First-principles data

When the reaction Mo(cyclo[CCHCHCHCHCH])(C6H6)* → Mo(C6H6)* + cyclo[CCHCHCHCHCH]* on Mo(111) is calculated with r2SCAN+rVV10//rev-vdW-DF2 (remark: the same calculation in rev-vdW-DF2 missed its lab check), the activation energy from the adsorbed reactant is 0.11 eV.
We ran rev-vdW-DF2 on CH2CHCO* → CHCHCO* + H* on Ru(0001) (remark: this method missed its lab check) and found that its activation energy from the adsorbed reactant is 0.21 eV.
We ran RPBE//rev-vdW-DF2 on the reaction CH3C(C)C* → CH3CC* + C* on Rh(111) and found that its activation energy from the adsorbed reactant is 1.09 eV.